Calculated properties

| Compound | Symmetry | Case | Theory | Remark | Substitution energy [eV] |
|---|---|---|---|---|---|
| Ga2In5AsSb6 | Cm, no. 8 | Pb_Ga (next to 1 As and 3 Sb), site fraction 1/6 | r2SCAN | doubtful | 0.73 |